DFT results

Formula & Symmetry & System & Method & DOS within ~0.4 eV of E$_F$ [states/eV per atom] \\
\hline
PtInGa & F-43m & Ag substituting for In, 1 in 8 & optB88-vdW & 0.398 \\